{"formula": "Ag3Au3Nb2Te8(01-12) slab", "sg": "R3m, No. 160", "xc": "r²SCAN+rVV10", "remark": "may be polar", "surface energy [J/m2]": 0.5}
{"formula": "NaAu2Tl(021) slab", "sg": "Cmcm, No. 63", "xc": "r2SCAN", "remark": "perhaps lowered by a distortion", "surface energy [J/m2]": 0.3}
{"formula": "Ba2Sr(BO3)2(100) slab", "sg": "C2/c, No. 15", "xc": "r2SCAN", "surface energy [J/m2]": 0.6}
{"formula": "CuBS2(010) slab", "sg": "Pca2_1, No. 29", "xc": "r2SCAN", "surface energy [J/m2]": 0.3}
{"formula": "Sr2MgTeO6", "sg": "C2/m", "case": "(111) surface", "xc": "r2SCAN", "surface energy [J/m2]": 1.5}
{"formula": "Ru3OsSi4(3-2-12) slab", "sg": "R3, No. 146", "xc": "r2SCAN", "remark": "may be polar", "surface energy [J/m2]": 2.5}
{"formula": "Li3AuZnAlAs3", "sg": "C2221", "case": "(111) surface", "xc": "r2SCAN", "surface energy [J/m2]": 0.6}
{"formula": "KMoOCl2F3(001) slab", "sg": "P-1, No. 2", "xc": "r²SCAN+rVV10", "surface energy [J/m2]": 0.1}
{"formula": "Li2SiAs2(010) slab", "sg": "Fdd2, No. 43", "xc": "r2SCAN", "surface energy [J/m2]": 0.6}
{"formula": "In2B3Se3(001) slab", "sg": "P-1, No. 2", "xc": "r2SCAN", "remark": "perhaps lowered by a distortion", "surface energy [J/m2]": 0.1}
{"formula": "famatinite-type In0.25Ga0.75N(110) slab", "xc": "r2SCAN", "surface energy [J/m2]": 1.8}
{"formula": "V2Mo3H(215) slab", "sg": "I-4m2, No. 119", "xc": "r2SCAN", "surface energy [J/m2]": 3.0}
{"formula": "TiSnO4(510) slab", "sg": "Pc, No. 7", "xc": "r2SCAN", "surface energy [J/m2]": 1.3}
{"formula": "Sc4SiB4S(11-22) slab", "sg": "P-6m2, No. 187", "xc": "r2SCAN", "surface energy [J/m2]": 1.7}
{"formula": "ZrRuOsSi(112) slab", "sg": "P4/nmm, No. 129", "xc": "r2SCAN", "surface energy [J/m2]": 2.2}
{"formula": "In4C6Te5(0001) slab", "sg": "P-3m1, No. 164", "xc": "r²SCAN+rVV10", "surface energy [J/m2]": 0.1}
{"formula": "NaMoO2(10-1) slab", "sg": "P-1, No. 2", "xc": "r2SCAN", "remark": "may be polar", "surface energy [J/m2]": 1.6}
{"formula": "Po2Te3(11-23) slab", "sg": "R-3m, No. 166", "xc": "r²SCAN+rVV10", "remark": "perhaps lowered by a distortion", "surface energy [J/m2]": 0.3}
{"formula": "La2MgO4(001) slab", "sg": "Cmce, No. 64", "xc": "r2SCAN", "surface energy [J/m2]": 1.1}
{"formula": "Mg5Pt5Sb(0001) slab", "sg": "P3m1, No. 156", "xc": "r²SCAN+rVV10", "surface energy [J/m2]": 1.0}
{"formula": "AgAlP2S6", "sg": "P-31c", "case": "(0001) surface", "xc": "r²SCAN+rVV10", "surface energy [J/m2]": 0.1}
{"formula": "Co3PtGa5(11-20) slab", "sg": "R3m, No. 160", "xc": "r2SCAN", "surface energy [J/m2]": 1.4}
{"formula": "LuCuZn2Te4", "sg": "R3m", "case": "(0001) surface", "xc": "r²SCAN+rVV10", "remark": "may be polar", "surface energy [J/m2]": 0.6}
{"formula": "CaSb2S4(103) slab", "sg": "Pnma, No. 62", "xc": "r²SCAN+rVV10", "surface energy [J/m2]": 0.4}